According to r²SCAN+rVV10, NF3 adsorbed on hydroxylated hexagonal La2O3(0001), with 10.0 OH per nm² (coverage 0.83 per nm², intact) (remark: one of several forms of this termination; the surface is metastable, as it has a lower form; at best metastable, as a reacted form is lower in r2SCAN+rVV10) has a shortest N-La bond length between adsorbate and surface of 3.21 Å and a largest adsorption-induced change in F-N bond length of 0.004 Å.